Zn$_{8}$Cu$_{4}$Hf (I4/mmm, No. 139)
functional: r²SCAN
reflectivity (450 nm): 48 %
reflectivity (550 nm): 57 %
reflectivity (633 nm): 69 %
reflectivity (650 nm): 69 %

Al$_{7}$MgBa$_{2}$ (P$\bar{4}$m2, No. 115)
functional: r²SCAN
imaginary part of the dielectric constant due to interband transitions at 0.5 eV: 41
imaginary part of the dielectric constant due to interband transitions at 0.75 eV: 37
imaginary part of the dielectric constant due to interband transitions at 1 eV: 27
imaginary part of the dielectric constant due to interband transitions at 1.25 eV: 20
imaginary part of the dielectric constant due to interband transitions at 1.5 eV: 22
imaginary part of the dielectric constant due to interband transitions at 2 eV: 31